First-principles data

1. amorphous In-Zn-O with In:Zn = 1:2, O atom (bonded to 4 Zn; 4.00 Å from the defect) at interstitial H (charge -1; as a hydroxyl; nearest metals In at 2.4 Å, Zn at 2.5 Å, Zn at 2.5 Å, In at 2.6 Å and Zn at 3.4 Å): r²SCAN (remark: not checked against measurements; a learned potential made the glass; it may ionize in a larger cell; metals trap two of the electrons, and in HSE06 such forms are almost never as stable as charge +1; without the cell's charged background, about 0.2 eV higher per unit of positive charge; with the core hole its sign may differ) initial-state O 1s binding-energy shift (relative to its element's mean in the defect-free film) 0.56 eV, initial-state O 1s binding-energy shift (relative to the same atom without the defect) -0.03 eV
2. Mg substituting for S in free-standing monolayer 2H-MoS2: rev-vdW-DF2 most stable charge with Fermi level in mid gap 0.00 e
3. trigonal NV2 [#162], Au solute, element-rich limits at μi = μi(pure element) or where a vacancy formation energy reaches zero, other compounds neglected: optB86b-vdW on r²SCAN geometries (remark: not checked against measurements) equilibrium activation energy of diffusion as an interstitial, from its most stable site (V-rich) 3.86 eV, equilibrium activation energy of diffusion as an interstitial, from its most stable site (N-rich) 5.50 eV
4. Pt substituted for one Si atom 5.1 Å below the Si-terminated C49-TiSi2(021) surface, lattice constants in the order a < c < b: r²SCAN+rVV10 on rescaled rev-vdW-DF2 geometries (remark: the same calculation in rev-vdW-DF2 missed its lab check on pure metals; the real surface would probably be partly covered by its own adatoms) substitution energy (Pt taken from solid Pt, Si returned to solid Si) -0.30 eV
5. amorphous In-Ga-O with In:Ga = 2:1, O atom (neighbours In at 2.10 Å (which has 5 O), In at 2.12 Å (6 O), In at 2.13 Å (5 O), In at 2.56 Å (6 O); 2.59 Å from the defect) at interstitial H (charge -1; as H on metal; nearest metals Ga at 1.5 Å, In at 2.5 Å, Ga at 2.6 Å, Ga at 3.1 Å and In at 3.4 Å): HSE06 ΔSCF on r²SCAN geometries (remark: not checked against measurements; a learned potential made the glass; usually not the lowest form at this charge; includes a lasting rearrangement of the glass; without the cell's charged background, about 0.2 eV higher per unit of positive charge) core-level O 1s binding-energy shift (relative to its element's mean in the defect-free film) -0.38 eV
6. amorphous Si3N4 with 4.3 NH2 and 4.3 NH per nm², gain peak (mostly the antisymmetric C-H stretch of CH3 bonded to N) in the infrared difference spectrum (after less before, reacting groups only, field normal to the surface, 20 cm-1 line width) of the step N-H* + Hf(NMe2)4 → N-Hf(NMe2)3* + HNMe2, 1.2 nm² cell: r²SCAN+rVV10 (remark: not checked against measurements; one small patch, and a learned potential made the glass; the product may have lower forms) infrared intensity gained (per cell, as that of one line of the same height) 47 km/mol
7. CH3OH* dissociation to CH2OH* + H* on CO/Mo(321) with 9.0 CO species/nm², in-plane cell area 1.11 nm²: RPBE//rev-vdW-DF2 (remark: the layer rearranges into a higher form than its reference, and a lower one may exist; the layer has a lower arrangement that the search missed; the search may have missed a lower arrangement of the layer) reverse activation barrier from the separately adsorbed products 1.19 eV
8. monoclinic O2Zr [#14], Cd at the Zr position (Cd_Zr), total magnetic moment 1 μB for q = -1 and 0 μB for q = -2: DD-r²SCAN (remark: one charge is never the lowest (negative U); such values missed their lab check) emission width at 0 K (electron capture at charge -1) 0.60 eV
9. cubic diamond (C), Ga substitutional (Ga_C), charge state +1, S = 1, approximately C_3v symmetry: PBEsol on HSE06 geometries (remark: such values missed their lab check; probably depends on the cell's size; not corrected for spin contamination) zero-field splitting D (spin-spin part only) 919 MHz, size of the zero-field splitting E (spin-spin part only) 0.00 MHz
10. N diffusion along the Σ11 symmetric tilt grain boundary of fcc Cu with boundary plane (113) and tilt axis [1-10]: RPBE (remark: the same calculation in r2SCAN missed its lab check) energy of the substitutional N above the most stable state of N there 0.63 eV, energy of the interstitial N above the most stable state of N there 0.00 eV
11. perovskite BaZrO3 with 2 Y for Zr and 1 O vacancy in 8 formula units, lowest arrangement found, stress-free, space group Pmm2, pseudocubic axes a ≤ b ≤ c: PBEsol on r²SCAN+rVV10 geometries (remark: not checked against measurements) mean Born effective charge of Y along a 2.95 e, mean Born effective charge of Y along b 4.54 e, mean Born effective charge of Y along c 4.53 e, mean Born effective charge of O along a -2.79 e, mean Born effective charge of O along b -2.82 e, mean Born effective charge of O along c -2.85 e
12. a Ga vacancy near the interface of pseudomorphic Al0.5Ga0.5N on GaN(0001), 6.2 Å into the GaN from interface 1, the Ga face, (0001), of GaN against Al0.5Ga0.5N, at a site bonded to 4 N, Fermi level at the VBM of GaN, against α-Ga: r²SCAN (remark: one site in one model; the defect moves or rebonds away from this site; not checked against measurements) formation energy (charge +4) 7.51 eV, formation energy (charge +3) 7.11 eV, formation energy (charge +2) 7.44 eV